P3̅m1 HfS$_2$ with Nb at 1.7×10²¹ cm⁻³ on 11.1% of Hf sites, layered bulk, neutral dopants in a periodic supercell, undoped r2SCAN+rVV10 lattice parameters, without SOC
functional: HSE06 on r2SCAN+rVV10 geometries
remark: not checked against measurements; its carriers are neither clearly free nor bound
centre energy of the second-lowest minority-spin Nb d band in the conduction band relative to E$_v$: 3.84 eV
energy of the bottom of the second-lowest minority-spin niobium d level in the conduction band above the valence-band maximum: 3.79 eV
top of the second-lowest minority-spin Nb d level in the conduction band above the valence band edge: 3.89 eV
occupied fraction of the second-lowest minority-spin Nb d-like level in the CB: 0.0 %
percentage of the second-lowest minority-spin Nb d level in the conduction band localized on Nb: 36 %